Computed values

We ran HSE06-D3(BJ)//r2SCAN+rVV10 on the ligand transfer F* + Al(C2H5)3 → C2H5* + AlF(C2H5)2, which hands C2H5 to a top Hf atom (originally bonded to 5 F and 1 O) on amorphous HfO2 (6.7 F nm⁻²) (1.19 nm² supercell) (remark: r2SCAN+rVV10 missed its lab check on barriers; a higher saddle may lie on the way; a lower path may exist; a more strongly bound state lies off this path; one patch of a glass that a learned potential made; the barrier may be largely the molecule's release from another site; the surface is metastable, as it has a lower form) and found that its max_(i<j) (Ej − Ei) along the reaction path, including desorption is 1.95 eV. When gallium-doped ZrO2, antipolar orthorhombic phase (Pbca), 6.25% of cation sites doped, 1.56% of oxygen sites vacant as compensation (polar-phase (001) in-plane lattice, ε∥ = 0%, this phase in its lowest-energy epitaxial orientation, single quasirandom Zr30Ga2O63 supercell) is calculated with r2SCAN+rVV10 (remark: not checked against measurements), the smallest of the three pseudocubic lattice parameters is 5.025 Å, the middle pseudocubic lattice parameter is 5.051 Å and the longest cell edge in the pseudocubic setting is 5.261 Å. We ran harmonic transition-state theory on optB88-vdW//rev-vdW-DF2 on SiH2Cl2(ads) → SiHCl2(ads) + H(ads) on Si-terminated TaSi2(10-12), N(CH3)2-precovered at 3.9 nm⁻² (supercell area of 1.53 nm²) (remark: the same calculation in rev-vdW-DF2 missed its lab check on clean surfaces' barriers; the layer rearranges into a higher form than its reference, and a lower one may exist; getting through the layer probably has a higher barrier) and found that its log10 of the reactive sticking coefficient at 300 °C, neglecting site blocking by the layer is -3.7. We ran r2SCAN+rVV10//rev-vdW-DF2 on the reaction Co(tmeda)(C2H4)Cl* → Co(tmeda)Cl* + C2H4* on Co(0001) (tmeda: tetramethylethylenediamine) (remark: the same calculation in rev-vdW-DF2 missed its lab check; a bond is so stretched that an adsorbate may be little more than its pieces; its magnetic state may differ from rev-vdW-DF2's; only an estimate, as no saddle converged; the top lies below the separated reactants or products) and found that its activation energy (Ea) relative to the adsorbed reactant state is -0.12 eV. When K interstitial in a-TeO2 (q = +1, cell-to-cell mean) is calculated with r2SCAN+rVV10 on r2SCAN geometries (remark: not checked against measurements; a learned potential made the glass; a lower path may be missing), the barrier to diffuse 10 Å from its lowest-energy site is 1.83 eV. We ran r2SCAN on HSE06 geometries on the Co_i-Ga_Si associate in diamond cubic Si [Fd-3m] (charge state 0, S = 1, approximately C_3v symmetry) and found that its total spin population on the Co atoms is 1.64 electrons, its total spin population on the Ga atoms is 0.07 electrons and its total spin population on the Si atoms is 0.29 electrons. We ran DFT-r2SCAN on a Zn atom (bonded to 6 O; to 5 O without the defect; 3.45 Å from the defect) at interstitial H (charge -1; as a hydroxyl; nearest metals Ga at 2.3 Å, Zn at 2.5 Å, Zn at 3.0 Å, In at 3.2 Å and Zn at 3.4 Å) in amorphous In-Ga-Zn oxide (In:Ga:Zn = 1:3:2) (remark: such values missed their lab check; a learned potential made the glass; metals trap two of the electrons, and in HSE06 such forms are almost never as stable as charge +1; the sign means little, as η is near 1) and found that its nuclear quadrupole coupling constant C_Q of ⁶⁷Zn is -18.0 MHz and its quadrupolar asymmetry parameter ηQ is 0.93. We ran DFT-r2SCAN on a S_i center in RhSi [Pnma] (sulfur in its most stable position, adjacent to 1 Si and 3 Rh, with off-site displacement of host Si) and found that its S vibrational energy ħω (lowest of three modes, frozen host lattice) is 50 meV, its second-lowest of the three local vibrational mode energies of S (host atoms fixed) is 57 meV and its highest of the three localised-mode energies of sulfur (frozen host) is 58 meV.